Si4GeC3 (space group P-43m), -1% uniaxial strain parallel to [111] by PBE -> ΔE vs. the undeformed cell 1.168 meV/atom, uniaxial stress (tension positive) -2.983 GPa